DFT results

r2SCAN+U gives MnSbF₇ [No. 63] a ρ of 4.16 g/cm3.
r2SCAN gives UPd₂In [No. 225] a ρ of 11.67 g/cm3, an E_hull (compound itself excluded from the hull) of 34 meV/atom, a cohesive energy per atom of 4.54 eV atom⁻¹ and a Fermi-level density of states of 1.16 per eV per atom.
r2SCAN+rVV10 predicts that CsCaP3O9 [Pnma] has a ρ of 2.90 g/cm3, an E_hull (compound itself excluded from the hull) of -8 meV/atom and a cohesive energy per atom of 5.48 eV atom⁻¹.
r2SCAN predicts that CsNaSiO3 [Fmmm] has a ρ of 3.58 g/cm3, an E_hull (compound itself excluded from the hull) of 132 meV/atom and a cohesive energy per atom of 4.88 eV atom⁻¹.
PBE predicts that L21 Fe₂MnSi has a ρ of 7.40 g/cm3, an E_hull (compound itself excluded from the hull) of -2 meV/atom, a cohesive energy per atom of 4.91 eV atom⁻¹ and a Fermi-level density of states of 0.78 per eV per atom.
r2SCAN gives Pd₈B [No. 164] a ρ of 11.14 g/cm3, an E_hull (compound itself excluded from the hull) of 37 meV/atom, a cohesive energy per atom of 4.45 eV atom⁻¹ and a Fermi-level density of states of 1.05 per eV per atom.
r2SCAN+rVV10 gives K₄BaS₃ [No. 194] a ρ of 2.50 g/cm3, an E_hull (compound itself excluded from the hull) of 88 meV/atom and a cohesive energy per atom of 3.37 eV atom⁻¹.
r2SCAN+rVV10 gives RbHoS2 [R-3m] a ρ of 4.91 g/cm3 and an E_hull (compound itself excluded from the hull) of -205 meV/atom.
r2SCAN predicts that NaRe₃O₂N₄ [No. 15] (NM calculation) has a ρ of 8.74 g/cm3 and a cohesive energy per atom of 5.54 eV atom⁻¹.
r2SCAN+rVV10 predicts that LiCaBi [No. 186] has a ρ of 5.54 g/cm3 and a cohesive energy per atom of 3.07 eV atom⁻¹.
r2SCAN gives EuTiO3Cl [C2/m] a ρ of 5.09 g/cm3, an E_hull (compound itself excluded from the hull) of -10 meV/atom and a cohesive energy per atom of 5.91 eV atom⁻¹.
r2SCAN+rVV10 predicts that Mn₄P₂Se [No. 119] has a ρ of 4.30 g/cm3, an E_hull (compound itself excluded from the hull) of 77 meV/atom and a cohesive energy per atom of 3.99 eV atom⁻¹.